Calculated properties

r2SCAN+D3(BJ) predicts that the Nb₃Ti₄ (001) surface (space group I4/mmm) (d_slab = 11.1 Å) has a WF of 3.71 eV.
r2SCAN+rVV10 predicts that the KO₄Pt₂Rb (010) surface (space group Amm2) (d_slab = 11.8 Å) (remark: doubtful) has a WF of 3.75 eV.
DFT-PBEsol predicts that the Ni₂W (110) surface (space group Immm) (d_slab = 4.2 Å) has a WF of 4.97 eV.
DFT-r2SCAN predicts that the AsOY (100) surface (space group Imm2) (d_slab = 7.8 Å) has a WF of 3.26 eV.
optB88-vdW predicts that a (101) thin film of AgTiZr (ca. 10 Å thick, outermost silver exchanged for zinc) has a WF of 3.35 eV.
DFT-r2SCAN predicts that the (100) surface of YIrSi3 (space group I4mm) (8.3 Å film) has a WF of 4.29 eV.
HSEsol gives the Nb₂Ta₆Ti (0001) surface (space group P3̄m1) (d_slab = 17.0 Å) a WF of 3.92 eV.
DFT-HSE06 predicts that the BaGe₂IrRu (100) surface (space group I4̄m2) (d_slab = 4.3 Å) has a WF of 4.06 eV.
r2SCAN+rVV10 predicts that the (010) surface of Sr3Au4Al2 (space group C2/m) (9.1 Å film) has a WF of 3.30 eV.
DFT-HSE06 predicts that the AgCoLa₂ (010) surface (space group P2₁/m) (d_slab = 11.1 Å) has a WF of 2.63 eV.
DFT-PBEsol gives the Al₆Co₅Ru (010) surface (space group Cmmm) (d_slab = 12.1 Å) a WF of 4.91 eV.
BEEF-vdW gives the Ag₅Au₇ (010) surface (space group C2/m) (d_slab = 13.0 Å) a WF of 4.89 eV.
DFT-r2SCAN predicts that the AgSe₅Sn₄ (110) surface (space group I4/m) (d_slab = 13.0 Å) has a WF of 4.64 eV.
DFT-PBEsol gives the NTaV₂ (001) surface (space group C2/m) (d_slab = 11.3 Å) a WF of 3.65 eV.
DFT-HSE06 predicts that the Ge₂Nb₂Ni (100) surface (space group C2/m) (d_slab = 12.8 Å) has a WF of 4.25 eV.
HSE12s gives the Co₂NiY₃ (110) surface (space group P4/mmm) (d_slab = 9.4 Å) (remark: doubtful) a WF of 3.17 eV.
DFT-HSE06 gives the (100) surface of CrRh2Co (space group I4/mmm) (7.4 Å film) a WF of 4.46 eV.
DFT-PBEsol predicts that the Au₄LaMg₂Zn (112̄0) surface (space group R3̄m) (d_slab = 4.5 Å) has a WF of 3.91 eV.
DFT-PBEsol gives the MoNb₇ (100) surface (space group I4/mmm) (d_slab = 4.6 Å) a WF of 4.49 eV.
DFT (LDA) gives the CuSb₂U (100) surface (space group P4/nmm) (d_slab = 6.4 Å) a WF of 4.11 eV.
DFT-HSE06 predicts that the Nb₂Rh₃Zn (110) surface (space group P4/mmm) (d_slab = 4.1 Å) has a WF of 4.26 eV.
r2SCAN+SOC predicts that the AuBaMg₂ (001) surface (space group Cmcm) (d_slab = 16.8 Å) has a WF of 3.19 eV.
r2SCAN+SOC gives the (0001) surface of Rh2Pt (space group P-3m1) (19.9 Å film) a WF of 5.23 eV.
DFT-PBEsol gives the Co₂IrPt (112̄0) surface (space group R3̄m) (d_slab = 13.2 Å) a WF of 4.84 eV.